With hybrid DFT (HSE06), we obtain for cubic AgPdSrBa (space group F-43m) a bulk elastic modulus of 30 GPa. Calculations on rhombohedral VNb3C2N2 (space group R-3m) with PET-OMat-S (machine-learned potential) yield a bulk elastic modulus of 285 GPa.